DFT results

r2SCAN gives Hf₂Co₃Ni (space group R-3m) a bulk modulus of 177 GPa. r2SCAN+rVV10 gives Ba₅AgBi₃ (space group P6₃/mcm) a bulk modulus of 28 GPa.